First-principles data

Sr3Mg3In8 in #71 was studied in DFT-r2SCAN, where its interband ε2 (0.5 eV) equals 49, its interband ε2 (0.75 eV) equals 34, its interband ε2 (1 eV) equals 33, its interband ε2 (1.25 eV) equals 38, its interband ε2 (1.5 eV) equals 31 and its interband ε2 (2 eV) equals 29.
ZrPdZn in P63/mmc was studied in DFT-r2SCAN, where its interband ε2 (0.5 eV) equals 38, its interband ε2 (0.75 eV) equals 32, its interband ε2 (1 eV) equals 31, its interband ε2 (1.25 eV) equals 32, its interband ε2 (1.5 eV) equals 35 and its interband ε2 (2 eV) equals 24.
Within DFT-r2SCAN, BaLaAg2 in #11 is found to have an interband ε2 (3 eV) of 6.7 and an interband ε2 (5 eV) of 4.5.
Hf3Ni2CuAl3 in P-62m was studied in DFT-r2SCAN, where its interband ε2 (0.5 eV) equals 20, its interband ε2 (0.75 eV) equals 46, its interband ε2 (1 eV) equals 35, its interband ε2 (1.25 eV) equals 39, its interband ε2 (1.5 eV) equals 31 and its interband ε2 (2 eV) equals 29.
FePd4Cu3 in P4/mmm was studied in DFT-r2SCAN, where its interband ε2 (3 eV) equals 11 and its interband ε2 (5 eV) equals 5.3.
Ca2CoGa4Ge2 in #139 was studied in DFT-r2SCAN, where its interband ε2 (3 eV) equals 22 and its interband ε2 (5 eV) equals 8.9.
Within r2SCAN+rVV10, La4SnTe2Se in P2/m is found to have an interband ε2 (0.5 eV) of 14, an interband ε2 (0.75 eV) of 5.7, an interband ε2 (1 eV) of 3.8, an interband ε2 (1.25 eV) of 4.3, an interband ε2 (1.5 eV) of 6.6 and an interband ε2 (2 eV) of 7.5.
Ga5Al2 in #15 was studied in DFT-r2SCAN, where its interband ε2 (0.5 eV) equals 162, its interband ε2 (0.75 eV) equals 97, its interband ε2 (1 eV) equals 58, its interband ε2 (1.25 eV) equals 44, its interband ε2 (1.5 eV) equals 39 and its interband ε2 (2 eV) equals 31.
Ti4Nb3Bi in #123 was studied in DFT-r2SCAN, where its interband ε2 (3 eV) equals 17 and its interband ε2 (5 eV) equals 12.
Within DFT-r2SCAN, LiRuO2 in #58 is found to have an interband ε2 (0.5 eV) of 18, an interband ε2 (0.75 eV) of 18, an interband ε2 (1 eV) of 8.6, an interband ε2 (1.25 eV) of 6.0, an interband ε2 (1.5 eV) of 7.0 and an interband ε2 (2 eV) of 9.6.
Within DFT-r2SCAN, Sc3HfNi4 in #139 is found to have an interband ε2 (3 eV) of 12 and an interband ε2 (5 eV) of 12.
Within DFT-r2SCAN, CeOs2B2 in #70 is found to have an interband ε2 (3 eV) of 15 and an interband ε2 (5 eV) of 9.1.
SrYCu2 in #123 was studied in DFT-r2SCAN, where its interband ε2 (0.5 eV) equals 42, its interband ε2 (0.75 eV) equals 42, its interband ε2 (1 eV) equals 17, its interband ε2 (1.25 eV) equals 10, its interband ε2 (1.5 eV) equals 8.1 and its interband ε2 (2 eV) equals 7.6.
ScMgPtZn in #216 was studied in DFT-r2SCAN, where its interband ε2 (0.5 eV) equals 44, its interband ε2 (0.75 eV) equals 54, its interband ε2 (1 eV) equals 40, its interband ε2 (1.25 eV) equals 17, its interband ε2 (1.5 eV) equals 10 and its interband ε2 (2 eV) equals 5.1.
MnCoPdGa in F-43m was studied in DFT-r2SCAN, where its interband ε2 (0.5 eV) equals 15, its interband ε2 (0.75 eV) equals 2.7, its interband ε2 (1 eV) equals 2.6, its interband ε2 (1.25 eV) equals 6.2, its interband ε2 (1.5 eV) equals 12 and its interband ε2 (2 eV) equals 23.
ScPtAs in #216 was studied in DFT-r2SCAN, where its interband ε2 (0.5 eV) equals 7.1, its interband ε2 (0.75 eV) equals 7.2, its interband ε2 (1 eV) equals 7.1, its interband ε2 (1.25 eV) equals 7.1, its interband ε2 (1.5 eV) equals 7.3 and its interband ε2 (2 eV) equals 12.
Within DFT-r2SCAN, YScPtAu in #216 is found to have an interband ε2 (3 eV) of 4.4 and an interband ε2 (5 eV) of 13.
Sr2YPd4Sb3 in P-4m2 was studied in DFT-r2SCAN, where its interband ε2 (0.5 eV) equals 34, its interband ε2 (0.75 eV) equals 24, its interband ε2 (1 eV) equals 18, its interband ε2 (1.25 eV) equals 18, its interband ε2 (1.5 eV) equals 13 and its interband ε2 (2 eV) equals 12.
Y3IrGa3Ge2 in #189 was studied in DFT-r2SCAN, where its interband ε2 (3 eV) equals 20 and its interband ε2 (5 eV) equals 9.5.
Within DFT-r2SCAN, La8Si5Bi in I-4 is found to have an interband ε2 (0.5 eV) of 18, an interband ε2 (0.75 eV) of 23, an interband ε2 (1 eV) of 26, an interband ε2 (1.25 eV) of 22, an interband ε2 (1.5 eV) of 18 and an interband ε2 (2 eV) of 14.
Within DFT-r2SCAN, MgTiIrPt in #216 is found to have an interband ε2 (0.5 eV) of 77, an interband ε2 (0.75 eV) of 46, an interband ε2 (1 eV) of 20, an interband ε2 (1.25 eV) of 17, an interband ε2 (1.5 eV) of 16 and an interband ε2 (2 eV) of 16.
Within DFT-r2SCAN, Zr2AlSi2 in #71 is found to have an interband ε2 (3 eV) of 17 and an interband ε2 (5 eV) of 13.
Within DFT-r2SCAN, MgNiZn in I4mm is found to have an interband ε2 (0.5 eV) of 44, an interband ε2 (0.75 eV) of 31, an interband ε2 (1 eV) of 24, an interband ε2 (1.25 eV) of 18, an interband ε2 (1.5 eV) of 15 and an interband ε2 (2 eV) of 12.
Sc4NS2 in #65 was studied in DFT-r2SCAN, where its interband ε2 (3 eV) equals 6.6 and its interband ε2 (5 eV) equals 5.0.